First-principles data

surface reaction AlCl₄* → AlCl₃* + Cl* over θ-CuAl₂(101) (Al/Cu termination) / RPBE//rev-vdW-DF2 (remark: this method puts whole depositions too far uphill) / ΔE_rxn (species adsorbed separately): -0.49 eV
elementary step HCHO* ⟶ CH₂* + O* on a Ru(0001) surface precovered with 1,5-cyclooctadiene at 1.3 nm⁻², 1.59 nm² cell, cod: 1,5-cyclooctadiene / rev-vdW-DF2 (remark: not checked against measurements) / ΔE_rxn (species adsorbed separately): -1.02 eV
amorphous Si₃N₄ surface terminated with 4.3 NH₂ and 4.3 NH per nm², etch step (*N)2(*NH)SiF + HF(g) → (*N)(*NH)SiF2 + *NH (HF breaking the Si-N back bond (to *N)), site: Si, initial bonds: F 1.61 Å, N 1.70 Å, N 1.78 Å, N 1.82 Å, bond broken: 1.78 Å, cell area: 1.16 nm² / rev-vdW-DF2//r2SCAN+rVV10 (remark: not checked against measurements; one patch of a glass that a learned potential made; one site of one small amorphous model; the surface is metastable, as it has a lower form) / reaction energy E_rxn of product formation at the best site located, referenced to infinitely separated reactants: -1.89 eV
MoSi₂(10-11) surface reaction CH₃CH₂CH₂CH* → CH₃CH₂CH₂C* + H* (hexagonal crystal structure, Si-terminated slab) / RPBE//rev-vdW-DF2 (remark: not checked against measurements) / ΔE_rxn (species adsorbed separately): 0.49 eV
Ge(111) surface with each topmost Ge atom bonded to one H atom, etch step (*Ge)2GeF2 + F2(g) → (*Ge)GeF3 + *GeF (F2 breaking the Ge-Ge back bond; once the site has reacted with 1 HF), supercell cross-section 1.25 nm² / rev-vdW-DF2//r2SCAN+rVV10 (remark: not checked against measurements; a ligand bridges two atoms, which the equation doesn't show; other bonds change too) / relative energy of the product (separated reactants = 0): -4.75 eV
chlorine-terminated m-HfO₂(-111) with a Cl surface density of 9.2 nm⁻², ligand transfer Cl* + SiI(CH3)3 → I* + SiCl(CH3)3, which hands I to a top Hf atom (originally bonded to 4 O and 3 Cl), 1.31 nm^2 surface supercell / r2SCAN+rVV10 (remark: not checked against measurements; a far lower form of the product probably exists; includes the strain of a crowded layer) / overall reaction energy, separated reactants to separated products: 0.15 eV / final-state energy before desorption, relative to the separated reactants: 1.68 eV
α-cristobalite SiO₂(101) with 4.9 single Si-OH groups per nm², reaction O-Si(OEt)3* → O-SiH(OEt)2* + MeCH=O (β-hydride elimination; following O-H* + Si(OEt)4 → O-Si(OEt)3* + EtOH; the grafted Si is bonded to one O of the surface), periodic surface cell, 1.63 nm² / ωB97M-V//r2SCAN+rVV10 (remark: not checked against measurements) / reaction energy ΔE_r to the isolated products: 2.33 eV / surface reaction energy excluding product desorption: 1.90 eV / ΔE_des of the gaseous product: 0.44 eV
SiH dissociation step on Co/Si-terminated CoSi₂(110) (SiH(a) → H(a) + Si(a)) / r2SCAN+rVV10//rev-vdW-DF2 (remark: not checked against measurements) / ΔE_rxn (species adsorbed separately): 0.41 eV
non-crystalline SrTiO₃, reaction Sr-O + HCl → Sr-Cl + H-O of one molecule with one Sr-O bond, one site picked for a low TS, d(Sr–O) = 2.48 Å, CN(attacked Sr) = 7 O, CN(leaving O) = 1 Ti + 3 Sr, angles to the bond at O = 96°, 98°, 156° / rev-vdW-DF2 on r2SCAN+rVV10 geometries (remark: the same calculation in r2SCAN+rVV10 missed its lab check on reaction energies; a learned potential made the glass; other bonds change too; the search is unsure in glasses with a metal; the molecule falls apart with no barrier; the attacked bond doesn't fully break) / overall reaction energy from the free gas molecule and guest-free glass to the product (negative if downhill): -1.62 eV
SiH₄* → SiH₃* + H* step on Si-terminated NbSi₂(10-12) at a CH₃ precoverage of 7.8 nm⁻², cell cross-section 1.53 nm^2 / RPBE//rev-vdW-DF2 (remark: not checked against measurements; the surface itself rearranges; the layer rearranges into a higher form than its reference, and a lower one may exist; may include a further rebuilding of the surface) / ΔE_rxn (species adsorbed separately): -0.74 eV
non-crystalline La₂Hf₂O₇, reaction La-O + HF → La-F + H-O of one molecule with one La-O bond, for cleavage of one typical La–O bond of length 2.55 Å, La center bound to 8 O, departing O bound to 1 Hf and 3 La, angles at O of 90°, 102° and 103° to the bond / r2SCAN on r2SCAN+rVV10 geometries (remark: the same calculation in r2SCAN+rVV10 missed its lab check on reaction energies; a learned potential made the glass; other bonds change too; the search is unsure in glasses with a metal; the molecule falls apart with no barrier; the attacked bond doesn't fully break) / overall reaction energy from the free gas molecule and guest-free glass to the product (negative if downhill): -0.28 eV
decomposition of adsorbed SiBrCl₂ to adsorbed SiCl₂ and adsorbed Br on silicon-terminated HfSi(210) (indexed with b < c < a) / rev-vdW-DF2 (remark: not checked against measurements) / ΔE_rxn (species adsorbed separately): -0.30 eV